Computed values

bare (100) face of TiN, RuO4 adsorbed on a full inhibitor layer of butyltrihydroxysilane (bound by Si(nBu)(OH)3 → SiC4H11O3* + ½ H2; 5.6 per nm²), less one molecule per cell,, slab cell with a surface area of 1.78 nm² / r2SCAN+rVV10 (remark: its electronic state is in doubt; the adsorbed precursor is ionized, so this holds only at about one per cell) / d(O_mol···H_inh), shortest 1.51 Å / precursor Ru height relative to the top of the undisturbed layer (highest heavy atom) -2.1 Å / net QTAIM (Bader) charge of the adsorbed species -0.84 e